First-principles data

Formula	Case	Method	Remark	Result
amorphous In-Ga-Zn oxide (In:Ga:Zn = 2:3:1)	O atom (bonded to 3 In and 1 Zn; 2.71 Å from the defect) at an O vacancy with one H 3.4 Å away (charge -1; as H on metal; the missing O was bonded to 2 In, 1 Ga and 1 Zn; the metals nearest to the vacant site are In at 1.5 Å, In at 1.8 Å, In at 2.6 Å, In at 2.8 Å and Ga at 3.4 Å)	r2SCAN meta-GGA	not checked against measurements; a learned potential made the glass; metals trap two of the electrons, and in HSE06 such forms are almost never as stable as charge +1; without the cell's charged background, about 0.2 eV higher per unit of positive charge; with the core hole its sign may differ	initial-state contribution to the O 1s binding energy shift from the average over O atoms in the defect-free film -0.39 eV; initial-state contribution to the O 1s binding energy shift, referenced to the same atom with no defect present 0.21 eV
amorphous Ga-Zn oxide (Ga:Zn = 1:2)	O atom (bonded to 2 Ga and 1 Zn; 2.98 Å from the defect) at an O vacancy (charge 0; the missing O was bonded to 3 Ga and 1 Zn; nearest metals Ga at 1.6 Å, Ga at 1.7 Å, Ga at 2.1 Å, Zn at 2.4 Å and Ga at 3.1 Å)	r2SCAN meta-GGA	not checked against measurements; a learned potential made the glass; with the core hole its sign may differ	initial-state contribution to the O 1s binding energy shift from the average over O atoms in the defect-free film -0.04 eV; initial-state contribution to the O 1s binding energy shift, referenced to the same atom with no defect present -0.19 eV
amorphous In-Zn oxide (In:Zn = 1:5)	O atom (bonded to 1 In and 3 Zn; 3.98 Å from the defect) at interstitial H (charge -1; as H on metal; nearest metals Zn at 1.6 Å, Zn at 1.8 Å, Zn at 2.2 Å, Zn at 3.3 Å and Zn at 3.3 Å)	r2SCAN meta-GGA	not checked against measurements; a learned potential made the glass; usually not the lowest form at this charge; includes a lasting rearrangement of the glass; without the cell's charged background, about 0.2 eV higher per unit of positive charge; with the core hole its sign may differ	initial-state contribution to the O 1s binding energy shift from the average over O atoms in the defect-free film -0.38 eV; initial-state contribution to the O 1s binding energy shift, referenced to the same atom with no defect present -0.13 eV
a-In–Ga–Zn–O with cation ratio In:Ga:Zn = 2:1:3	O atom (neighbours Zn at 1.90 Å (which has 4 O), Zn at 1.92 Å (4 O), Zn at 1.99 Å (4 O), In at 2.19 Å (5 O)), defect-free, quenched sample 7	r2SCAN meta-GGA	not checked against measurements; a learned potential made the glass	initial-state contribution to the O 1s binding energy shift from the average over O atoms in the defect-free film 0.17 eV
amorphous In-Ga oxide (In:Ga = 2:1)	O atom (bonded to 1 In and 2 Ga; 3.55 Å from the defect) at an O vacancy (charge +2; the missing O was bonded to 2 In and 1 Ga; nearest metals Ga at 2.0 Å, In at 2.3 Å, In at 2.5 Å, Ga at 2.7 Å and In at 3.0 Å)	r2SCAN meta-GGA	not checked against measurements; a learned potential made the glass; without the cell's charged background, about 0.2 eV higher per unit of positive charge; with the core hole its sign may differ	initial-state contribution to the O 1s binding energy shift from the average over O atoms in the defect-free film -0.26 eV; initial-state contribution to the O 1s binding energy shift, referenced to the same atom with no defect present -0.16 eV
a-In2O3	O atom (bonded to 3 In; 3.13 Å from the defect) at interstitial H (charge +1; as a hydroxyl; nearest metals In at 2.6 Å, In at 2.7 Å, In at 3.1 Å, In at 3.3 Å and In at 3.4 Å)	r2SCAN meta-GGA	not checked against measurements; a learned potential made the glass; includes a lasting rearrangement of the glass; without the cell's charged background, about 0.2 eV higher per unit of positive charge; with the core hole its sign may differ	initial-state contribution to the O 1s binding energy shift from the average over O atoms in the defect-free film -0.33 eV; initial-state contribution to the O 1s binding energy shift, referenced to the same atom with no defect present 0.04 eV
a-In–Ga–Zn–O with cation ratio In:Ga:Zn = 1:4:1	O atom (bonded to 1 In and 2 Ga; 2.43 Å from the defect) at an O vacancy holding two H (charge +2; as one H on metal and a hydroxyl; the missing O was bonded to 2 Ga and 1 Zn; nearest metals Ga at 1.9 Å, Ga at 2.2 Å, Zn at 2.6 Å, Ga at 3.0 Å and Ga at 3.6 Å)	r2SCAN meta-GGA	not checked against measurements; a learned potential made the glass; without the cell's charged background, about 0.2 eV higher per unit of positive charge; with the core hole its sign may differ	initial-state contribution to the O 1s binding energy shift from the average over O atoms in the defect-free film 0.52 eV; initial-state contribution to the O 1s binding energy shift, referenced to the same atom with no defect present 0.62 eV
amorphous In-Zn oxide (In:Zn = 5:1)	O atom (bonded to 4 In; 3.85 Å from the defect) at an O vacancy (charge 0; the missing O was bonded to 2 In and 2 Zn; nearest metals In at 1.6 Å, Zn at 1.9 Å, In at 2.2 Å, Zn at 2.7 Å and In at 3.8 Å)	r2SCAN meta-GGA	not checked against measurements; a learned potential made the glass; it may ionize in a larger cell; with the core hole its sign may differ	initial-state contribution to the O 1s binding energy shift from the average over O atoms in the defect-free film 0.16 eV; initial-state contribution to the O 1s binding energy shift, referenced to the same atom with no defect present 0.08 eV
amorphous In-Ga-O with In:Ga = 1:2	O atom (bonded to 1 In and 3 Ga; 3.15 Å from the defect) at an O vacancy with one H 3.6 Å away (charge -1; as H on metal; the missing O was bonded to 1 In and 2 Ga; the metals nearest to the vacant site are In at 1.5 Å, Ga at 1.7 Å, In at 2.5 Å, Ga at 3.0 Å and Ga at 3.3 Å)	r2SCAN meta-GGA	not checked against measurements; a learned potential made the glass; metals trap two of the electrons, and in HSE06 such forms are almost never as stable as charge +1; without the cell's charged background, about 0.2 eV higher per unit of positive charge; with the core hole its sign may differ	initial-state contribution to the O 1s binding energy shift from the average over O atoms in the defect-free film -0.30 eV; initial-state contribution to the O 1s binding energy shift, referenced to the same atom with no defect present -0.43 eV
a-In–Ga–Zn–O with cation ratio In:Ga:Zn = 1:1:2	O atom (bonded to 3 In and 1 Zn; 3.89 Å from the defect) at an O vacancy holding one H (charge -1; as H on metal; the missing O was bonded to 1 In, 1 Ga and 1 Zn; nearest metals Ga at 1.7 Å, In at 2.2 Å, Zn at 2.4 Å, Zn at 3.1 Å and Zn at 3.2 Å)	r2SCAN meta-GGA	not checked against measurements; a learned potential made the glass; it may ionize in a larger cell; metals trap two of the electrons, and in HSE06 such forms are almost never as stable as charge +1; without the cell's charged background, about 0.2 eV higher per unit of positive charge; with the core hole its sign may differ	initial-state contribution to the O 1s binding energy shift from the average over O atoms in the defect-free film -0.35 eV; initial-state contribution to the O 1s binding energy shift, referenced to the same atom with no defect present -0.15 eV
amorphous In-Zn-O with In:Zn = 2:1	O atom (bonded to 2 In and 2 Zn; 3.47 Å from the defect) at interstitial H (charge -1; as a hydroxyl; nearest metals In at 2.2 Å, In at 2.5 Å, Zn at 2.5 Å, In at 2.9 Å and Zn at 3.2 Å)	r2SCAN meta-GGA	not checked against measurements; a learned potential made the glass; it may ionize in a larger cell; metals trap two of the electrons, and in HSE06 such forms are almost never as stable as charge +1; without the cell's charged background, about 0.2 eV higher per unit of positive charge; with the core hole its sign may differ	initial-state contribution to the O 1s binding energy shift from the average over O atoms in the defect-free film -0.18 eV; initial-state contribution to the O 1s binding energy shift, referenced to the same atom with no defect present -0.05 eV
amorphous Ga-Zn oxide (Ga:Zn = 5:1)	O atom (bonded to 2 Ga and 1 Zn; 3.23 Å from the defect) at an O vacancy (charge +2; the missing O was bonded to 3 Ga; nearest metals Ga at 1.7 Å, Ga at 2.4 Å, Ga at 2.7 Å, Ga at 2.9 Å and Ga at 3.2 Å)	r2SCAN meta-GGA	not checked against measurements; a learned potential made the glass; without the cell's charged background, about 0.2 eV higher per unit of positive charge; with the core hole its sign may differ	initial-state contribution to the O 1s binding energy shift from the average over O atoms in the defect-free film 0.08 eV; initial-state contribution to the O 1s binding energy shift, referenced to the same atom with no defect present -0.02 eV
a-In–Ga–Zn–O with cation ratio In:Ga:Zn = 5:1:6	O atom (bonded to 1 In and 3 Zn; 2.84 Å from the defect) at an O vacancy holding two H (charge 0; as two H on metals; the missing O was bonded to 4 Zn; nearest metals Zn at 1.9 Å, Zn at 1.9 Å, Zn at 1.9 Å, Zn at 2.2 Å and Ga at 3.5 Å)	r2SCAN meta-GGA	not checked against measurements; a learned potential made the glass; with the core hole its sign may differ	initial-state contribution to the O 1s binding energy shift from the average over O atoms in the defect-free film 0.26 eV; initial-state contribution to the O 1s binding energy shift, referenced to the same atom with no defect present -0.28 eV
a-In–Ga–Zn–O with cation ratio In:Ga:Zn = 1:2:1	O atom (neighbours Ga at 1.85 Å (which has 4 O), Ga at 1.86 Å (4 O), Zn at 2.00 Å (4 O); 3.36 Å from the defect) at an O vacancy (charge +2; the missing O was bonded to 2 Ga and 1 Zn; nearest metals Zn at 2.1 Å, Ga at 2.3 Å, Ga at 2.9 Å, Ga at 3.0 Å and Zn at 3.7 Å)	r2SCAN meta-GGA	not checked against measurements; a learned potential made the glass; without the cell's charged background, about 0.2 eV higher per unit of positive charge; with the core hole its sign may differ	initial-state contribution to the O 1s binding energy shift from the average over O atoms in the defect-free film 0.02 eV; initial-state contribution to the O 1s binding energy shift, referenced to the same atom with no defect present -0.42 eV
amorphous Ga-Zn oxide (Ga:Zn = 1:1)	O atom (bonded to 1 Ga and 2 Zn; 2.54 Å from the defect) at interstitial H (charge -1; as H on metal; nearest metals Zn at 1.6 Å, Zn at 2.2 Å, Zn at 2.4 Å, Zn at 2.8 Å and Ga at 2.8 Å)	r2SCAN meta-GGA	not checked against measurements; a learned potential made the glass; usually not the lowest form at this charge; includes a lasting rearrangement of the glass; without the cell's charged background, about 0.2 eV higher per unit of positive charge; with the core hole its sign may differ	initial-state contribution to the O 1s binding energy shift from the average over O atoms in the defect-free film -0.46 eV; initial-state contribution to the O 1s binding energy shift, referenced to the same atom with no defect present -0.13 eV
amorphous In-Ga oxide (In:Ga = 1:1)	O atom (bonded to 2 In and 1 Ga; 3.04 Å from the defect) at an O vacancy holding one H (charge -1; as H on metal; the missing O was bonded to 1 In and 3 Ga; nearest metals In at 1.5 Å, Ga at 1.7 Å, Ga at 2.1 Å, Ga at 2.7 Å and Ga at 3.0 Å)	r2SCAN meta-GGA	not checked against measurements; a learned potential made the glass; metals trap two of the electrons, and in HSE06 such forms are almost never as stable as charge +1; includes a lasting rearrangement of the glass; without the cell's charged background, about 0.2 eV higher per unit of positive charge; with the core hole its sign may differ	initial-state contribution to the O 1s binding energy shift from the average over O atoms in the defect-free film 0.22 eV; initial-state contribution to the O 1s binding energy shift, referenced to the same atom with no defect present 0.08 eV